Y<sub>2</sub>HfP<sub>3</sub> [P-3m1, #164], neutral vacant yttrium site, supercell size: 24 atoms, reference: pure elements
functional: GGA-PBEsol
defect formation enthalpy ΔH<sub>f</sub>: 5.5 eV

Ba2AgAuAs2 [P-6m2], neutral Au vacancy, 24-atom cell, from the pure elements
functional: revTPSS
remark: doubtful: it includes the strain energy of another functional's geometry
defect formation enthalpy ΔH<sub>f</sub>: 0.7 eV

Ba3As2P [P-62m], neutral P-on-As antisite, 36-atom cell, from the pure elements
functional: GGA-PBEsol
defect formation enthalpy ΔH<sub>f</sub>: 0.1 eV

Co6Hf2ZrSi6 [C2/m], neutral Co-on-Si antisite (site 1 of 3), 30-atom cell, from the pure elements
functional: r2SCAN+rVV10
defect formation enthalpy ΔH<sub>f</sub>: 2.4 eV

RhPd<sub>3</sub> [Pm-3m, #221], neutral vacant palladium site, 32-atom cell, Rh-rich growth conditions
functional: BEEF-vdW
defect formation enthalpy ΔH<sub>f</sub>: 1.4 eV

SnGe2 [Pmm2], neutral Ge vacancy (site 4 of 8), 24-atom cell, Sn-rich
functional: SevenNet-l3i5 (machine-learned potential)
defect formation enthalpy ΔH<sub>f</sub>: 1.5 eV

MgHg3Te4 [Pmn21], neutral Te vacancy (site 3 of 3), 32-atom cell, from the pure elements
functional: GGA-PBEsol
defect formation enthalpy ΔH<sub>f</sub>: 1.5 eV

ScPd6Sb [P4/mmm], neutral Sb-on-Sc antisite, 32-atom cell, from the pure elements
functional: r2SCAN+D3(BJ)-ATM
defect formation enthalpy ΔH<sub>f</sub>: 1.9 eV

CaAuAl [Pnma], neutral Ca vacancy, 24-atom cell, from the pure elements
functional: SevenNet-l3i5 (machine-learned potential)
defect formation enthalpy ΔH<sub>f</sub>: 2.1 eV

Sc6ZnBi2 [P-62m], neutral Zn-on-Bi antisite, 27-atom cell, from the pure elements
functional: MACE-MPA-0 (machine-learned potential)
defect formation enthalpy ΔH<sub>f</sub>: 1.2 eV

HfTiIr<sub>2</sub>Co<sub>2</sub>Zn<sub>2</sub> [P-4m2, #115], neutral zinc antisite on the hafnium site, supercell size: 32 atoms, reference: pure elements
functional: BEEF-vdW
defect formation enthalpy ΔH<sub>f</sub>: 1.8 eV

TiTaMoRu [F-43m, #216], neutral tantalum antisite on the titanium site, supercell size: 32 atoms, reference: pure elements
functional: PBEsol+SOC
defect formation enthalpy ΔH<sub>f</sub>: 0.1 eV